Computed values

Sc₃Ir₂Ga₄ (C2/m)
functional: r²SCAN
ΔHf: -0.88 eV per atom

K2Cd2F2Br3Cl (Pm)
functional: HSE
Cl–neighbour distance averaged over the 2 closest atoms: 2.688 Å
Br–neighbour distance averaged over the 2 closest atoms: 2.800 Å

Zn3In2Se6 (R3), Hg substituting for In (site 2 of 2), 1 in 6
functional: LDA
remark: doubtful: it includes the strain energy of another functional's geometry
substitution energy E_sub: 1.47 eV

InGaSTe (R3m), 2D sheet, thickness 1 layer
functional: r2SCAN+D3(BJ)
remark: doubtful
E_vac − E_CBM: 4.25 eV

Sr2Ni3 (Cmce)
functional: HSE12
calculated energy gap: 0.00 eV

Zr₄CuGa (I422)
functional: GGA-PBEsol
V/N: 19.0 Å³/atom

In2V2O7 (C2/m)
functional: r²SCAN
wavenumber of the lowest-lying optical phonon at the Brillouin zone centre (negative if imaginary): 122.1 1/cm

HgPF₆Br (P1), 2D sheet, 2 monolayers
functional: HSE12+SOC
calculated energy gap: 1.49 eV

MgZrAg, (110)-cut slab, thickness ≈ 12 Å, indices referred to the ordered cell, Au substituted for the outermost Ag
functional: GGA-PBEsol
density of states within about 0.2 eV of the Fermi energy: 0.685 states/eV per atom

BaPtIn₂ (Cmcm)
functional: HSE
calculated energy gap: 0.00 eV

wolframite-type scandium niobate (P2/c), Sc-site Ba, 1 in every 4 substituted
functional: r2SCAN+D3(BJ)
cell spin magnetic moment: 1 Bohr magnetons
largest atomic spin magnetic moment: 0.450 Bohr magnetons

Na₂PdH₆(111) surface (Fm3̄m), thickness t = 12.5 Å
functional: WC
VBM depth below vacuum: 5.70 eV

CdZn₃Se₂Te₂ (Cm)
functional: Stillinger-Weber (force field)
bulk modulus B: 64 GPa

Sr₄InAu₃N₄ (I4mm)
functional: rMS-RPBEl
remark: doubtful: it includes the strain energy of another functional's geometry
ΔHf: -0.13 eV per atom

YRhGa(010) surface (Pnma), thickness t = 6.4 Å
functional: HSE
E_vac − EF: 3.51 eV

hafnium disilicide (C2/c), Hf-site Ga, 1 in every 10 substituted
functional: LDA
remark: doubtful: it includes the strain energy of another functional's geometry
substitution energy E_sub: 4.27 eV

La₃IrPd₂Sn₃ (P6̄2m)
functional: PET-OMat-S (machine-learned potential)
wavenumber of the lowest-lying optical phonon at the Brillouin zone centre (negative if imaginary): 79.31 1/cm

In3Ga3As2Sb4 (P3m1), Al substituting for In (site 1 of 3), 1 in 9
functional: r²SCAN
substitution energy E_sub: -0.27 eV

pilsenite (Bi4Te3) (R-3m), Ag substituting for Bi (6-fold site), 1 in 16
functional: GGA-PBEsol
substitution energy E_sub: 0.78 eV

Nb2CoSi2 (C2/m)
functional: r2SCAN+rVV10
V/N: 14.0 Å³/atom

SiSbSe₃, 2D sheet
functional: HISS+SOC
E_vac − E_CBM: 4.18 eV

SnSiGe₂ (Pmc2₁)
functional: HISS
calculated energy gap: 0.69 eV

Sr₄Pd₃AuZn₄ (Pm)
functional: PET-OMat-S (machine-learned potential)
bulk modulus B: 49 GPa

La₈PtPd₅ (I4̄), Pd-site Ni (site 1 of 2), 1 in every 10 substituted
functional: GGA-PBEsol
substitution energy E_sub: 1.03 eV